DFT results

| crystal | case | theory | effective coordination number of F | mean bond length of F [Å] |
|---|---|---|---|---|
| monoclinic HfO₂ of space group P21/c doped with Al at a 6.25% cation-site fraction and F at a 3.12% anion-site fraction | stress-free, one quasi-random Hf30Al2O62F2 cell | r2SCAN+rVV10 | 2.6 | 2.126 |
| non-polar orthorhombic (Pbcn) HfO2 with Gd on 3.12% of the cation sites and F on 1.56% of the anion sites | stress-free, one quasi-random Hf31GdO63F cell | r2SCAN+rVV10 | 2.8 | 2.228 |
| antipolar orthorhombic ZrO₂ (Pbca) with 6.25% of the cations replaced by Ga and 3.12% of the anions by F | stress-free, one quasi-random Zr30Ga2O62F2 cell | r2SCAN+rVV10 | 2.4 | 2.185 |